DFT-r2SCAN gives hexagonal hafnium vanadium arsenide (Hf₆VAs₂) [P6̄2m] a shear modulus of 55.5 GPa, an elastic modulus of 146 GPa, a negative ratio of transverse to axial strain of 0.32, a ρ_calc of 12.2 g cm⁻³, a hydrostatic bulk modulus of 132 GPa and a universal anisotropy index (5G_V/GR + KV/KR − 6) of 1.1.

DFT-r2SCAN gives trigonal TaWMn₄ intermetallic [P3̄m1] an electric field gradient Vzz at Ta of -9.87 ×10²¹ V/m², an asymmetry parameter η of the Ta EFG tensor of 0.98, a size of the Ta NMR quadrupolar coupling CQ of 757 MHz, a frequency of the uppermost Ta NQR line of 145 MHz, an electric field gradient Vzz at W of 9.70 ×10²¹ V/m² and an asymmetry parameter η of the W EFG tensor of 0.66.

DFT-r2SCAN gives orthorhombic molybdenum iridium phosphide (MoIrP) [Pnma] a shear modulus of 132 GPa, an elastic modulus of 339 GPa, a negative ratio of transverse to axial strain of 0.29, a ρ_calc of 12.8 g cm⁻³, a hydrostatic bulk modulus of 266 GPa and a universal anisotropy index (5G_V/GR + KV/KR − 6) of 0.31.

DFT-r2SCAN gives tetragonal lanthanum titanium tantalum germanide (LaTiTaGe₂) [I4̄m2] an imaginary part of the interband dielectric function at 0.5 eV of 28, an imaginary part of the interband dielectric function at 0.75 eV of 20, an imaginary part of the interband dielectric function at 1 eV of 17, an imaginary part of the interband dielectric function at 1.25 eV of 17, an imaginary part of the interband dielectric function at 1.5 eV of 21 and an imaginary part of the interband dielectric function at 2 eV of 18.